{"compound": "α-cristobalite SiO₂(101) surface with 4.9 single silanol groups per nm²", "system": "band of the symmetric O-C stretch of CH bonded to two O (mixed with the bend of CH bonded to two O; one mode per cell) at the reacting site after the step O-HfCl3* + HCOOH → O-HfCl2(O2CH)* + HCl (earlier: HfCl4 binds at O-H and loses Cl as HCl), 1.6 nm² cell", "method": "rev-vdW-DF2", "remark": "not checked against measurements; the product may have lower forms", "infrared intensity (per cell, field normal to the surface) [km/mol]": 20}